Calculated properties

- AuCsI₂Cl (I4/mmm): r2SCAN+rVV10 shifted to the HSE06 gap refractive index n (λ → ∞) 3.33, high-frequency dielectric constant 11.1, Δn (long-wavelength limit) 1.794, birefringence at 589 nm 1.260, direct absorption edge (α = 1 μm⁻¹) 0.85 eV, calculated absorption onset energy minus bandgap 0.03 eV